the Wannier-Mott model (on r²SCAN's masses and permittivity) predicts that InGeSe3 (P-31m) (remark: by the Wannier-Mott model) has a theoretical exciton binding energy included in the optical gap of 0.03 eV.

the Wannier-Mott model (on r²SCAN's masses and permittivity) gives SrZn2N2 (P-3m1) (remark: by the Wannier-Mott model) a theoretical exciton binding energy included in the optical gap of 0.02 eV.